Calculated properties

compound & system & method & remark & result \\
\hline
aqueous-phase reaction of H3PO4, aided by H3O⁺, with the silicon nitride model compound Si(NH2)2F-NHSiH3 to break the Si–N bond & 3 further explicit waters, etchant at 1 mol/L, its parts already together, associative path & r2SCAN-D4/SMD//B3LYP-D4 & this method missed its lab check; in ωB97M-V/SMD it lies below a neighboring minimum, so is no barrier from that side & activation free energy from the separated reactants to the first transition state (Si–O bond formation) at 25 °C -8.4 kJ mol⁻¹ \\
F⁻ attack on a Ge(SiH3)3-OH cluster representing SiGe with Ge–O bond rupture in aqueous medium & 3 further explicit waters, etchant at 1 mol/L, associative path & PBE0-D3(BJ)/SMD//B3LYP-D4 & this method missed its lab check; no saddle was found, so a constrained structure stands in for it & activation free energy from the separated reactants to the first transition state (Ge–F bond formation) at 25 °C 66.3 kJ mol⁻¹ \\